crystal  case  functional  remark  result
AlCl3 adsorbed on Al-terminated RuAl(100) precovered with 13.0 F per nm²  1.07 nm² cell  RPBE//rev-vdW-DF2  the same calculation in rev-vdW-DF2 missed its lab check on clean surfaces; the surface itself rearranges; the layer rearranges into a higher form than its reference, and a lower one may exist; it binds differently on the clean surface  adsorption energy relative to that on the clean surface (positive = destabilized) 1.44 eV
B-niobium pentoxide  As-on-O substitution, occupying 8f with 2 Nb neighbours at an average 1.94 Å  r2SCAN with HSE06 band edges  a lower state may be missing; an unsure finite-size correction; the host's gap is unsure; this method missed its lab check  charge-state transition level (+7/+5) referenced to the VBM 2.12 eV; charge-state transition level (+7/+5) under the CBM 1.94 eV